Calculated properties

Within r²SCAN+rVV10, the reaction Si3H8(g) → SiH(SiH3)2* + H* (dissociative adsorption) at two neighbouring rebonded atoms at a step's foot (bare Si and bare Si) on stepped silicon (001)-(2×1) surface, rebonded SB edge structure, all other surface sites capped by H (4.73 nm² surface cell) (remark: not checked against measurements) is found to have an adsorption energy before reaction (negative if bound) of -0.59 eV and a product energy referenced to the separated reactants of -2.78 eV.